First-principles data

With r²SCAN+rVV10, we obtain for C24H20FeN10O2 (P-1, triclinic) an occupation n_3d per Fe atom of 6.1, a DOS-weighted average of E − E_VBM over occupied Fe 3d states of -3.35 eV, an occupation n_2p per C atom of 2.4, a DOS-weighted average of E − E_VBM over occupied C 2p states of -6.38 eV, an occupation n_2p per O atom of 5.1 and a DOS-weighted average of E − E_VBM over occupied O 2p states of -6.33 eV.
With r²SCAN+rVV10, we obtain for Ga2AmCl8 (P2/c, monoclinic) an occupation n_3p per Cl atom of 5.3 and a DOS-weighted average of E − E_VBM over occupied Cl 3p states of -5.17 eV.